First-principles data

- bare amorphous InGaZnO4, surface O atom (bonded to Ga, Zn and In, and to Mo of the adsorbate; 1.9 Å below the adsorbate-free surface's top heavy atom) beside intact adsorbed MoO2Cl2, coverage 0.86 per nm²: r²SCAN+rVV10 (remark: one small patch, and a learned potential made the glass; partly dissociated, with a bond stretched by over 18%; at best metastable, as a reacted form is lower) internuclear distance of the oxygen-gallium bond 1.92 angstrom, internuclear distance of the oxygen-zinc bond 1.97 angstrom, internuclear distance of the oxygen-indium bond 2.22 angstrom, oxygen–molybdenum bond distance to the adsorbate 2.41 angstrom
- the reaction C2H2* → CHC* + H* on Mo(111): r²SCAN+rVV10//rev-vdW-DF2 (remark: not checked against measurements) ΔE of reaction with adsorbates at infinite separation -0.39 eV